* K3TaNb2O9 (#8), (100) in-plane biaxial strain of +1%: GGA-PBE electron band mass 0.63 mₑ
* VSnSe4, nanosheet, -2% uniaxial strain along the shortest lattice vector: PET-OMat-S (machine-learned potential) energy relative to the unstrained structure 2.194 meV per atom, uniaxial stress (tension positive) -0.895 N/m
* Mo3RuPd2Si3 (#156): PET-OMat-S (machine-learned potential) formation enthalpy 0.06 eV atom⁻¹
* NaLiNb2O6 (R3), -1.6% biaxial strain in the (11-20) plane: GGA-PBE electron band mass 1.05 mₑ